Relaxed structures from a DFT study of Pt on Al's site in InAl7N8 (Cm)

They can include metastable forms and reference structures, such as a clean host or a free molecule. Learned potentials proposed many of the starting structures, and made any amorphous part.

A periodic cell (Al55In8N64Pt, charge -2, atomic moments summing to 0.8 μB), relaxed in r2SCAN:
128
Lattice="-10.1702 -6.3149 -0.003 10.1702 -6.3149 0.003 0.0301 -6.3149 10.9582" pbc="T T T"
In -5.048 -9.491 0.008
Al -0.019 -9.474 0.044
N 1.928 -9.477 0.023
In -10.156 -6.318 0.015
N -8.039 -6.318 0.006
Al -5.094 -6.318 0.037
N -3.147 -6.314 0.024
In -0.03 -6.311 -0.001
Al 5.05 -6.315 0.036
N 7 -6.316 0.006
In -5.052 -3.146 0.011
Al -0.04 -3.143 0.044
N 1.911 -3.148 0.021
Al -2.527 -11.046 0.913
Al 2.526 -7.889 0.948
Al 2.502 -4.737 0.941
Al 2.553 -11.05 0.968
N -0.645 -10.934 1.011
N -0.663 -8.006 1.015
Al -7.61 -7.899 0.96
Al -2.547 -7.906 0.972
Al 7.615 -7.895 0.99
N -5.728 -7.791 1.011
N 4.382 -7.777 0.987
N 4.352 -4.853 0.971
N -5.736 -4.848 1.01
Al -2.553 -4.724 0.967
N -0.667 -4.616 1.02
N -0.663 -1.686 1.026
N -3.386 -10.718 2.493
N 6.867 -8.118 2.629
N -8.256 -7.935 2.748
Al 5.07 -7.9 2.731
Al 4.999 -4.733 2.718
Al -0.06 -11.055 2.796
Al 5.07 -11.071 2.768
N 1.902 -11.019 2.756
Al -5.088 -7.883 2.767
Al -0.005 -7.892 2.754
N 1.901 -7.904 2.759
Al 10.15 -7.916 2.78
N -3.174 -7.849 2.782
N -3.185 -4.794 2.774
Al -0.022 -4.714 2.764
N 1.891 -4.719 2.763
N -0.678 -9.426 3.519
N -5.826 -6.321 3.518
N 4.351 -6.321 3.499
N -0.72 -3.169 3.528
Al 7.548 -9.47 3.633
N -0.294 -12.673 3.748
Al 2.429 -12.631 3.661
Pt -2.432 -12.13 3.651
Al -7.592 -9.468 3.658
N -5.699 -9.462 3.681
Al -2.58 -9.505 3.659
Al 2.576 -9.478 3.655
N 4.475 -9.489 3.68
Al -2.499 -6.32 3.659
N -0.571 -6.306 3.672
Al 2.48 -6.317 3.65
In -4.976 -12.637 5.409
N -8.04 -9.48 5.495
Al -5.091 -9.481 5.513
In 0.018 -9.475 5.471
N 2.131 -9.469 5.496
Al 5.079 -9.465 5.511
N 7.032 -9.49 5.513
N -3.152 -9.442 5.528
In -5.081 -6.318 5.466
N -2.961 -6.314 5.493
Al -0.011 -6.316 5.518
N 1.935 -6.317 5.505
In 0.019 -3.163 5.47
Al 0.024 -12.641 5.567
N 1.99 -12.632 5.556
N -2.931 -12.668 5.718
Al 2.576 -14.219 6.449
Al -7.587 -11.062 6.426
Al 7.645 -11.058 6.433
Al -2.491 -11.043 6.422
Al 2.577 -11.043 6.448
Al -2.528 -7.886 6.437
Al 2.58 -7.889 6.428
Al -2.491 -14.249 6.463
N -0.61 -14.124 6.525
N -0.607 -11.151 6.52
N -5.715 -10.965 6.476
N 4.454 -10.932 6.501
N -5.721 -8.015 6.5
N 4.45 -7.989 6.482
N -0.645 -7.779 6.5
N -0.643 -4.854 6.501
N -8.234 -11.076 8.24
Al -5.054 -11.038 8.219
Al 5.099 -11.03 8.24
N 7.016 -11.039 8.243
Al -5.072 -7.917 8.237
N -3.158 -7.906 8.244
Al 0.017 -7.873 8.236
N 1.934 -7.872 8.242
Al 5.108 -7.913 8.224
Al 0.02 -4.759 8.238
N -3.154 -14.248 8.261
Al 0.027 -14.201 8.254
N 1.938 -14.199 8.26
Al 0.021 -11.062 8.251
N 1.935 -11.064 8.258
N -3.146 -11.019 8.251
N -0.688 -12.632 8.996
N -5.766 -9.484 9.003
N 4.399 -9.467 9.007
N -0.683 -6.316 9.011
Al -2.462 -15.789 9.121
N -0.538 -15.797 9.146
Al 2.52 -15.796 9.14
Al -7.544 -12.632 9.134
N -5.625 -12.633 9.14
Al -2.582 -12.63 9.118
Al 2.608 -12.63 9.139
N 4.525 -12.631 9.137
Al 7.592 -12.634 9.136
Al -2.47 -9.473 9.126
N -0.545 -9.463 9.145
Al 2.513 -9.467 9.139
N -2.913 -15.768 10.916
N -2.917 -9.479 10.932
N 2.106 -12.632 10.956

A periodic cell (Al55In8N64Pt, atomic moments summing to 2.4 μB), relaxed in r2SCAN:
128
Lattice="-10.1702 -6.3149 -0.003 10.1702 -6.3149 0.003 0.0301 -6.3149 10.9582" pbc="T T T"
Al -0.02 -9.475 0.039
N 1.927 -9.477 0.027
In -10.149 -6.316 0.001
N -8.039 -6.315 0.006
Al -5.096 -6.315 0.033
N -3.148 -6.315 0.024
In -0.008 -6.315 0.001
N 2.101 -6.315 0.006
Al 5.054 -6.315 0.039
N 7.011 -6.315 0.03
Al -0.02 -3.155 0.039
N 1.928 -3.154 0.027
Al -2.527 -11.04 0.929
Al 7.643 -7.905 0.933
Al 2.565 -11.05 0.954
N -0.65 -10.942 1.022
N -0.658 -8.01 1.019
Al -7.605 -7.895 0.951
Al -2.538 -7.894 0.957
Al 2.531 -7.893 0.95
N -5.729 -7.783 1.008
N 4.401 -7.78 1.003
N -5.729 -4.847 1.009
N 4.4 -4.85 1.003
Al -2.538 -4.735 0.957
Al 2.531 -4.737 0.95
N -0.658 -4.62 1.019
N -0.651 -1.689 1.023
N -3.263 -10.901 2.665
N 6.907 -8.043 2.669
Al 5.028 -7.896 2.746
Al 5.028 -4.734 2.746
Al 0.029 -11.015 2.754
N 1.935 -11.02 2.758
N -8.235 -7.924 2.754
Al -5.094 -7.873 2.757
N -3.176 -7.855 2.766
Al -0.008 -7.911 2.76
N 1.907 -7.911 2.767
Al -5.094 -4.757 2.757
N -3.177 -4.774 2.765
Al -0.008 -4.718 2.76
N 1.907 -4.718 2.768
Al 0.029 -1.614 2.754
N -0.705 -9.474 3.527
N -5.797 -6.315 3.523
N 4.374 -6.315 3.518
N -0.705 -3.156 3.527
Pt -2.453 -12.629 3.598
N -0.334 -12.629 3.699
Al 2.481 -12.63 3.657
Al -7.577 -9.471 3.659
N -5.669 -9.463 3.673
Al 2.593 -9.473 3.662
N 4.501 -9.481 3.676
Al 7.577 -9.508 3.659
Al -2.594 -9.436 3.656
Al -2.49 -6.315 3.658
N -0.567 -6.315 3.668
Al 2.481 -6.315 3.655
N 1.984 -12.63 5.532
In -10.145 -9.473 5.478
N -8.037 -9.471 5.49
Al -5.09 -9.472 5.517
N -3.134 -9.469 5.507
In 0.025 -9.473 5.481
N 2.133 -9.474 5.492
Al 5.081 -9.472 5.519
N 7.036 -9.476 5.511
In -5.066 -6.315 5.475
N -2.95 -6.315 5.489
Al -0.006 -6.315 5.52
N 1.946 -6.315 5.508
In 5.092 -6.315 5.475
Al 0.046 -12.63 5.565
N -2.991 -12.63 5.656
Al 2.581 -14.215 6.447
Al 7.652 -11.057 6.441
Al -7.606 -11.048 6.436
Al 2.582 -11.044 6.447
Al -2.518 -7.888 6.438
Al 2.564 -7.896 6.439
Al -2.506 -14.235 6.465
N -0.629 -14.1 6.505
N -0.63 -11.16 6.505
Al -2.506 -11.024 6.466
N -5.73 -10.935 6.494
N 4.456 -10.936 6.501
N -5.715 -8.008 6.498
N 4.439 -8.01 6.497
N -0.64 -7.78 6.498
N -0.64 -4.85 6.499
Al 0.018 -14.194 8.246
N -8.243 -11.071 8.243
Al 0.018 -11.066 8.246
Al -5.072 -11.031 8.234
Al 5.099 -11.033 8.242
N 7.015 -11.037 8.247
Al -5.072 -7.911 8.239
N -3.156 -7.908 8.244
Al 0.013 -7.874 8.24
N 1.927 -7.875 8.246
Al 5.098 -7.913 8.237
Al 0.013 -4.756 8.24
N -3.158 -14.238 8.259
N 1.931 -14.194 8.251
N 1.931 -11.066 8.25
N -3.158 -11.022 8.259
N -0.689 -12.63 9.001
N -5.774 -9.472 9.003
N 4.396 -9.473 9.006
N -0.689 -6.315 9.01
Al -2.468 -15.792 9.131
N -0.549 -15.79 9.147
Al 2.509 -15.791 9.136
Al -7.553 -12.63 9.131
N -5.633 -12.63 9.14
Al -2.579 -12.63 9.13
Al 2.609 -12.63 9.138
N 4.529 -12.63 9.146
Al 7.592 -12.63 9.138
Al -2.469 -9.468 9.132
N -0.549 -9.469 9.147
Al 2.509 -9.47 9.136
N -2.928 -15.779 10.948
N -2.928 -9.481 10.949
In -5.039 -15.795 10.955
In -5.039 -9.466 10.955

A periodic cell (Al55In8N64Pt, charge +2, atomic moments summing to 0.8 μB), relaxed in r2SCAN:
128
Lattice="-10.1702 -6.3149 -0.003 10.1702 -6.3149 0.003 0.0301 -6.3149 10.9582" pbc="T T T"
N -2.976 -9.468 0.004
Al -0.022 -9.472 0.035
N 1.922 -9.481 0.031
N -8.044 -6.315 0.006
Al -5.108 -6.315 0.036
N -3.156 -6.315 0.032
In -0.003 -6.315 0.006
N 2.107 -6.315 0.005
Al 5.045 -6.315 0.018
N -2.976 -3.163 0.004
Al -0.022 -3.158 0.035
N 1.922 -3.148 0.032
Al -2.522 -11.062 0.867
Al -7.614 -7.89 0.95
Al 2.523 -7.895 0.946
Al 7.647 -7.886 0.87
Al 2.524 -4.735 0.946
Al 2.556 -11.055 0.952
N -0.663 -10.951 1.017
N -0.658 -8.012 1.02
Al -2.534 -7.893 0.953
N -5.74 -7.782 1.017
N 4.403 -7.779 0.994
N 4.403 -4.851 0.995
N -5.741 -4.848 1.017
Al -2.534 -4.737 0.953
N -0.658 -4.617 1.02
N -0.664 -1.679 1.018
N -3.241 -11.035 2.676
Al 0.015 -10.984 2.734
Al 4.977 -7.881 2.737
N 6.925 -7.914 2.679
Al 4.978 -4.749 2.738
Al 0.015 -1.645 2.735
N 1.906 -11.042 2.773
N -8.265 -7.902 2.769
Al -5.095 -7.872 2.755
N -3.18 -7.88 2.762
Al -0.009 -7.904 2.757
N 1.909 -7.916 2.768
Al -5.095 -4.758 2.754
N -3.18 -4.751 2.762
Al -0.009 -4.726 2.757
N 1.909 -4.713 2.768
N -0.715 -9.475 3.528
N -5.789 -6.315 3.526
N 4.371 -6.315 3.535
N -0.715 -3.155 3.529
Pt -2.505 -12.633 3.661
N -0.5 -12.628 3.74
Al 2.504 -12.63 3.666
Al -7.581 -9.47 3.659
N -5.655 -9.473 3.663
Al 2.587 -9.474 3.662
N 4.514 -9.471 3.665
Al 7.584 -9.52 3.678
Al -2.585 -9.426 3.675
Al -2.489 -6.315 3.651
N -0.57 -6.315 3.669
Al 2.46 -6.315 3.662
N 1.959 -12.629 5.52
In -10.131 -9.479 5.477
N -8.025 -9.472 5.486
Al -5.093 -9.47 5.518
N -3.136 -9.477 5.503
In 0.038 -9.467 5.481
N 2.145 -9.472 5.489
Al 5.077 -9.474 5.52
N 7.034 -9.468 5.506
In -5.059 -6.315 5.479
N -2.948 -6.315 5.477
Al -0.004 -6.315 5.522
N 1.951 -6.315 5.512
In 5.075 -6.315 5.494
N -2.927 -12.629 5.605
Al 0.045 -12.629 5.628
Al 2.578 -14.218 6.449
Al 7.654 -11.064 6.44
Al -7.608 -11.049 6.441
Al 2.578 -11.041 6.45
Al -2.517 -7.88 6.437
Al 2.562 -7.894 6.445
Al -2.487 -14.278 6.494
N -0.628 -14.113 6.517
N -0.629 -11.146 6.518
Al -2.488 -10.982 6.495
N -5.719 -10.935 6.496
N 4.451 -10.936 6.494
N -5.719 -8.007 6.491
N 4.45 -8.01 6.498
N -0.641 -7.782 6.493
N -0.641 -4.848 6.494
N 1.928 -14.193 8.248
N -8.243 -11.07 8.243
N 1.927 -11.067 8.248
Al -5.078 -11.031 8.245
Al 5.093 -11.031 8.238
N 7.01 -11.029 8.239
Al -5.077 -7.913 8.235
N -3.16 -7.916 8.237
Al 0.013 -7.873 8.236
N 1.927 -7.875 8.246
Al 5.091 -7.913 8.247
Al 0.013 -4.757 8.236
N -3.162 -14.228 8.258
Al 0.02 -14.199 8.265
Al 0.019 -11.061 8.266
N -3.161 -11.032 8.258
N -0.689 -12.63 9.007
N -5.781 -9.472 8.999
N 4.389 -9.472 9.002
N -0.695 -6.315 9.001
Al -2.474 -15.795 9.135
Al 2.503 -15.79 9.136
Al -7.556 -12.63 9.13
N -5.635 -12.63 9.142
Al -2.574 -12.63 9.144
Al 2.607 -12.629 9.135
N 4.526 -12.629 9.136
Al 7.589 -12.63 9.108
Al -2.474 -9.466 9.136
Al 2.503 -9.469 9.136
N -0.557 -15.796 9.151
N -0.557 -9.463 9.151
In -10.116 -12.631 10.94
In -5.059 -9.476 10.949
N 7.034 -12.63 10.958
In 5.111 -9.469 10.952

A periodic cell (Al27In4N32Pt, charge -3), relaxed in r2SCAN with forces of up to 0.23 eV/Å left:
64
Lattice="-5.0701 6.3149 5.4776 5.0701 6.3149 -5.4776 -5.1002 6.3149 -5.4806" pbc="T T T"
Al -0.035 11.012 -8.188
Pt -2.18 12.991 -7.643
N -0.752 9.46 -7.429
Al -2.65 9.496 -7.312
Al -2.624 15.731 -7.306
N -0.109 12.548 -7.187
N -3.036 6.313 -5.469
N 1.884 6.322 -5.474
In 5.024 6.323 -5.456
N -3.183 9.497 -5.455
In 0.012 9.469 -5.47
N 2.113 9.489 -5.472
N -3.194 15.784 -5.451
Al -0.059 6.328 -5.449
Al -0.01 12.62 -5.358
N -3.018 12.629 -5.237
N -0.767 7.787 -4.52
Al -2.624 7.909 -4.537
N -5.715 8.07 -4.52
N -5.75 10.979 -4.482
Al -2.555 11.059 -4.496
Al -2.556 14.206 -4.51
N -5.756 14.317 -4.471
N -5.754 17.239 -4.464
Al 2.555 7.858 -4.447
N -0.668 11.138 -4.42
N 1.604 8.183 -2.889
N 1.716 4.509 -2.836
N -3.171 4.662 -2.752
Al -0.177 7.899 -2.752
Al -0.083 4.754 -2.749
Al -5.216 7.897 -2.698
N -3.22 7.958 -2.735
N -3.204 11.031 -2.68
Al -5.103 11.068 -2.743
Al -0.018 11.055 -2.689
Al -5.113 14.23 -2.731
N -3.205 14.247 -2.679
N -0.84 6.316 -1.983
N -5.796 9.546 -1.958
N -0.736 12.634 -1.952
Al -2.513 3.157 -1.811
N -0.624 3.153 -1.808
Al -2.796 6.313 -1.811
Al -2.553 9.479 -1.809
N -0.66 9.501 -1.788
Al -7.608 12.625 -1.811
N -5.687 12.647 -1.822
Al -2.63 12.637 -1.83
In 0.067 6.334 -0.099
Al -0.02 3.209 0.013
In -5.068 9.48 0
N -2.968 9.468 0.014
Al -0.043 9.465 0.032
N -3.124 6.322 0.116
Al -7.651 11.046 0.935
Al -2.521 4.736 0.984
N -5.734 7.804 1.048
Al -2.528 7.905 0.986
Al -2.552 11.09 1.026
N -5.794 11.176 0.969
N -3.176 4.77 2.798
N -3.178 7.85 2.799
Al -5.086 7.894 2.784

A periodic cell (Al55In8N64Pt, charge -3), relaxed in r2SCAN:
128
Lattice="-10.1702 -6.3149 -0.003 10.1702 -6.3149 0.003 0.0301 -6.3149 10.9582" pbc="T T T"
In 0.018 -12.623 0.019
In -5.018 -9.503 0.02
N 1.946 -9.452 0.008
Al 0.003 -9.44 0.013
In 5.133 -9.444 0.021
N -8.029 -6.314 -0.002
Al -5.094 -6.311 0.035
N -3.146 -6.311 0.027
Al 5.06 -6.305 0.042
N 1.914 -3.152 0.009
Al -0.034 -3.147 0.03
N -0.584 -10.886 0.946
Al -7.599 -7.902 0.944
Al 2.528 -7.877 0.945
Al 2.501 -4.732 0.939
Al -2.477 -11.108 1.033
Al 2.546 -11.036 0.963
N -0.658 -7.987 1.007
Al -2.547 -7.914 0.973
N -5.72 -7.792 0.997
N 4.378 -7.764 0.99
Al 7.642 -7.843 1.03
N 4.346 -4.851 0.978
N -5.736 -4.838 1
Al -2.558 -4.712 0.972
N -0.669 -4.611 1.018
N -0.636 -1.697 1.003
N -3.424 -10.762 2.585
N 6.839 -8.141 2.635
N 1.896 -10.988 2.736
N -8.234 -7.971 2.714
Al -0.006 -7.88 2.747
Al 5.053 -7.895 2.739
Al 4.979 -4.731 2.735
Al -0.104 -11.054 2.768
Al 5.047 -11.073 2.769
Al -5.114 -7.876 2.768
N -3.19 -7.854 2.781
N 1.898 -7.894 2.755
N -3.199 -4.798 2.778
Al -0.026 -4.714 2.762
N 1.885 -4.723 2.763
Al -0.002 -1.617 2.757
Pt -2.146 -12.284 3.332
N -0.688 -9.397 3.513
N -5.872 -6.317 3.51
N 4.339 -6.318 3.51
N -0.727 -3.173 3.521
Al -2.587 -9.518 3.647
Al 2.566 -9.477 3.649
Al 7.541 -9.47 3.642
Al 2.314 -12.63 3.652
Al -7.598 -9.467 3.655
N -5.718 -9.454 3.69
N 4.463 -9.485 3.685
Al -2.512 -6.325 3.659
N -0.582 -6.299 3.67
Al 2.474 -6.314 3.653
N -0.07 -12.715 3.758
In -4.968 -12.627 5.408
In 5.064 -12.627 5.449
N -8.055 -9.471 5.495
Al -5.089 -9.483 5.508
N -3.142 -9.464 5.518
In 0.009 -9.476 5.457
N 2.123 -9.465 5.495
Al 5.075 -9.456 5.512
N 7.027 -9.482 5.521
In 10.172 -9.46 5.469
N -2.975 -6.315 5.495
Al -0.021 -6.311 5.515
N 1.924 -6.311 5.506
Al 0.031 -12.64 5.578
N 2.006 -12.626 5.587
N -2.966 -12.638 5.726
Al 2.583 -14.214 6.449
Al -7.596 -11.053 6.423
Al -2.504 -11.058 6.439
Al 7.635 -11.053 6.436
Al 2.582 -11.037 6.449
Al -2.534 -7.893 6.43
Al 2.576 -7.885 6.425
Al -2.514 -14.208 6.459
N -0.626 -14.113 6.526
N -0.612 -11.146 6.515
N -5.73 -10.953 6.479
N 4.459 -10.925 6.505
N -5.712 -8.014 6.5
N 4.441 -7.985 6.486
N -0.649 -7.777 6.495
N -0.65 -4.847 6.497
Al 0.023 -14.192 8.243
N -8.236 -11.067 8.238
Al 0.02 -11.053 8.242
Al -5.055 -11.03 8.216
Al 5.104 -11.025 8.243
N 7.018 -11.036 8.249
Al -5.066 -7.91 8.237
N -3.154 -7.901 8.242
Al 0.014 -7.867 8.232
N 1.933 -7.867 8.24
Al 5.111 -7.909 8.226
Al 0.015 -4.751 8.235
N -3.154 -14.254 8.283
N 1.939 -14.192 8.257
N 1.935 -11.055 8.258
N -3.149 -11.004 8.272
N -0.689 -12.621 8.988
N -5.758 -9.474 9.006
N 4.405 -9.464 9.017
N -0.681 -6.311 9.006
Al -2.459 -15.793 9.148
N -0.535 -15.78 9.129
Al 2.529 -15.785 9.135
Al -7.543 -12.625 9.13
N -5.625 -12.625 9.135
Al -2.586 -12.626 9.12
Al 2.609 -12.623 9.136
N 4.524 -12.625 9.138
Al 7.594 -12.628 9.145
Al -2.47 -9.461 9.14
N -0.545 -9.46 9.137
Al 2.521 -9.463 9.138
In -0.003 -12.611 10.949
N -2.905 -9.456 10.949
N -2.891 -15.802 10.955
N 2.102 -12.623 10.95
N 7.025 -12.628 10.958

A periodic cell (Al27In4N32Pt, charge -3), relaxed in r2SCAN with forces of up to 0.21 eV/Å left:
64
Lattice="-5.0701 6.3149 5.4776 5.0701 6.3149 -5.4776 -5.1002 6.3149 -5.4806" pbc="T T T"
Al -0.101 11.051 -8.181
Pt -2.119 12.579 -7.709
N -0.736 9.44 -7.433
Al -2.632 9.519 -7.311
Al -2.637 15.751 -7.312
N -3.025 6.317 -5.471
Al -0.05 6.315 -5.456
In 5.035 6.315 -5.456
N -3.176 9.492 -5.457
In 0.019 9.47 -5.478
N 2.118 9.48 -5.465
Al -5.115 15.752 -5.462
N -3.173 15.77 -5.456
N -3.002 12.631 -5.251
N -0.729 7.779 -4.518
Al -2.588 7.908 -4.542
N -5.724 8.049 -4.496
N -5.739 10.961 -4.475
Al -2.544 11.06 -4.505
Al -2.544 14.201 -4.504
N -5.738 14.297 -4.477
N -5.718 17.206 -4.504
Al 2.55 7.845 -4.449
N -0.654 11.141 -4.426
N 1.673 4.5 -2.856
Al -0.124 4.746 -2.753
Al -0.113 7.886 -2.753
N -3.181 7.972 -2.751
N 1.687 8.129 -2.848
N -3.19 4.665 -2.747
Al -5.152 7.904 -2.707
Al -5.099 11.039 -2.736
N -3.195 11.023 -2.681
Al -0.007 11.053 -2.692
Al -5.098 14.219 -2.737
N -3.195 14.238 -2.681
N -0.831 6.317 -1.985
N -5.81 9.499 -1.955
N -0.724 12.632 -1.954
N -0.632 3.145 -1.799
Al -2.526 3.157 -1.811
Al -2.801 6.318 -1.814
Al -2.52 9.477 -1.812
N -0.627 9.487 -1.802
Al -7.597 12.634 -1.813
N -5.678 12.629 -1.828
Al -2.619 12.631 -1.833
N -5.099 6.331 -1.696
In 0.079 6.314 -0.101
Al -0.019 3.19 0.022
In -5.049 9.478 0
N -2.95 9.466 0.01
N -3.181 12.63 -0.006
Al -5.056 6.319 0.134
N -3.104 6.316 0.125
Al -7.664 11.04 0.938
Al -2.509 4.73 0.984
Al -2.508 7.902 0.984
Al -2.515 11.1 1.026
N -5.805 11.167 0.959
N -5.725 7.809 1.054
N -3.166 4.776 2.797
Al -5.077 7.896 2.787
N -3.166 7.863 2.797

A periodic cell (Al55In8N64Pt, charge -3), relaxed in r2SCAN with forces of up to 0.18 eV/Å left:
128
Lattice="-10.1702 -6.3149 -0.003 10.1702 -6.3149 0.003 0.0301 -6.3149 10.9582" pbc="T T T"
In -5.034 -9.496 0.015
Al -0.033 -9.477 0.026
N 1.916 -9.472 0.004
In 5.152 -9.439 0.017
In -10.148 -6.317 0.015
Al -5.093 -6.314 0.03
N -3.145 -6.314 0.022
Al 5.063 -6.319 0.04
N 6.998 -6.313 0.001
Al 0.005 -3.188 0.007
N 1.948 -3.175 0.003
Al 2.572 -11.036 0.943
Al 2.505 -7.895 0.936
Al 2.531 -4.748 0.941
N -0.583 -1.742 0.937
Al -2.524 -11.099 1.03
N -0.632 -10.926 0.998
N -0.667 -8.014 1.016
Al -7.622 -7.905 0.955
Al -2.557 -7.912 0.968
N -5.734 -7.788 0.995
N 4.351 -7.776 0.978
Al 7.695 -7.835 1.031
N 4.381 -4.861 0.987
N -5.719 -4.834 0.99
Al -2.547 -4.712 0.969
N -0.657 -4.639 1.003
N -3.331 -10.796 2.631
N 6.76 -8.159 2.6
N 1.939 -10.96 2.709
N -8.27 -7.959 2.725
Al 4.986 -7.893 2.733
Al -0.004 -4.747 2.743
Al 5.054 -4.728 2.737
Al 5.048 -11.07 2.766
Al 0 -11.002 2.752
Al -5.13 -7.862 2.763
Al -0.024 -7.909 2.758
N 1.888 -7.9 2.759
Al 10.071 -7.895 2.763
N -3.201 -7.826 2.774
N -3.193 -4.771 2.776
N 1.9 -4.732 2.752
Pt -2.116 -12.947 3.339
N -0.727 -9.448 3.517
N -5.883 -6.307 3.505
N 4.343 -6.306 3.507
N -0.691 -3.233 3.51
Al -7.602 -9.462 3.644
Al -2.63 -9.466 3.636
Al 7.579 -9.434 3.647
Al 2.27 -12.623 3.652
N -5.706 -9.453 3.68
Al 2.576 -9.471 3.654
N 4.457 -9.484 3.687
Al -2.513 -6.301 3.657
N -0.582 -6.326 3.668
Al 2.478 -6.31 3.651
N -0.028 -12.537 3.757
In -4.963 -12.626 5.404
In 5.058 -12.627 5.44
N -8.047 -9.474 5.49
Al -5.095 -9.481 5.506
N -3.142 -9.455 5.515
In 0.003 -9.48 5.461
N 2.117 -9.469 5.494
Al 5.083 -9.456 5.508
N 7.031 -9.477 5.519
N -2.976 -6.311 5.491
Al -0.02 -6.313 5.513
N 1.926 -6.313 5.502
In 0.008 -3.15 5.453
Al 0.033 -12.614 5.581
N 2.008 -12.628 5.595
N -2.958 -12.616 5.719
Al -2.502 -14.197 6.437
Al 2.584 -14.217 6.448
Al -7.593 -11.054 6.419
Al 2.586 -11.04 6.448
Al 7.636 -11.049 6.432
Al -2.535 -7.886 6.432
Al 2.576 -7.886 6.423
N -0.611 -14.109 6.513
N -0.625 -11.141 6.524
N -5.728 -10.953 6.479
Al -2.512 -11.044 6.456
N 4.462 -10.924 6.5
N -5.71 -8.013 6.5
N 4.441 -7.985 6.478
N -0.649 -7.777 6.494
N -0.649 -4.848 6.493
Al 0.022 -14.203 8.239
N -8.236 -11.073 8.233
Al 0.024 -11.062 8.241
Al -5.059 -11.03 8.219
Al 5.108 -11.03 8.237
N 7.019 -11.04 8.244
Al -5.064 -7.914 8.237
N -3.15 -7.903 8.244
Al 0.017 -7.874 8.232
N 1.936 -7.873 8.238
Al 5.116 -7.91 8.215
Al 0.015 -4.758 8.229
N -3.149 -14.252 8.269
N 1.936 -14.2 8.256
N 1.94 -11.062 8.255
N -3.154 -11 8.28
N -0.687 -12.633 8.985
N -5.764 -9.475 9.009
N 4.414 -9.466 9.006
N -0.678 -6.314 9.004
Al -2.468 -15.794 9.138
N -0.544 -15.794 9.133
Al 2.521 -15.792 9.134
Al -7.543 -12.63 9.127
N -5.624 -12.629 9.13
Al -2.584 -12.629 9.116
Al 2.611 -12.632 9.133
N 4.526 -12.629 9.136
Al 7.597 -12.628 9.145
Al -2.459 -9.461 9.146
N -0.535 -9.475 9.125
Al 2.532 -9.47 9.132
N -2.902 -15.797 10.946
In -0.001 -12.645 10.946
N 2.104 -12.633 10.947
N -7.997 -12.627 10.953
N -2.892 -9.454 10.954

A periodic cell (Al27In4N32Pt, charge -3), relaxed in r2SCAN with forces of up to 0.19 eV/Å left:
64
Lattice="-5.0701 6.3149 5.4776 5.0701 6.3149 -5.4776 -5.1002 6.3149 -5.4806" pbc="T T T"
Al -0.053 11.035 -8.174
N -0.731 9.453 -7.41
Al -2.614 9.401 -7.274
N -0.114 12.63 -7.239
N -3.011 6.315 -5.454
In 5.046 6.315 -5.463
In 0.029 9.466 -5.455
N 2.123 9.492 -5.484
Al -0.031 6.315 -5.448
Al -5.137 9.479 -5.436
N -3.18 9.46 -5.44
Al -0.044 12.63 -5.396
Al -5.137 15.78 -5.436
N -3.18 15.8 -5.44
N -3.015 12.63 -5.223
N -0.701 7.772 -4.488
Al -2.564 7.895 -4.513
Al 2.517 7.858 -4.491
N -5.758 8.012 -4.457
N -5.748 10.95 -4.461
Al -2.559 11.048 -4.504
Al -2.559 14.212 -4.504
N -5.748 14.309 -4.461
N -5.758 17.247 -4.457
N -0.668 11.138 -4.432
N 1.744 4.304 -2.877
N 1.745 8.322 -2.875
N -3.191 4.653 -2.748
Al -0.049 4.791 -2.722
Al -0.05 7.839 -2.722
Al -5.123 7.909 -2.697
N -3.191 7.977 -2.748
Al -5.093 11.036 -2.727
N -3.193 11.009 -2.689
Al -0.008 11.053 -2.698
Al -5.094 14.224 -2.726
N -3.193 14.251 -2.689
Pt 2.181 6.313 -2.432
N -0.723 12.63 -1.958
N -0.923 6.315 -1.947
N -5.801 9.492 -1.933
Al -2.616 12.63 -1.873
N -0.613 3.146 -1.788
Al -2.506 3.164 -1.819
Al -2.873 6.315 -1.793
Al -7.684 9.543 -1.797
Al -2.506 9.466 -1.819
N -0.613 9.484 -1.789
Al -7.589 12.63 -1.799
N -5.675 12.63 -1.819
In 0.057 6.314 -0.088
N -3.18 12.63 -0.076
In -5.041 9.479 0.022
N -2.947 9.452 -0.007
N -3.149 6.315 0.138
Al -2.522 4.737 0.987
N -5.738 7.808 1.046
Al -2.522 7.893 0.987
Al -7.634 11.05 0.964
Al -2.553 11.086 0.986
N -5.771 11.173 0.989
N -3.169 4.811 2.803
N -3.169 7.818 2.803
Al -5.078 7.892 2.78
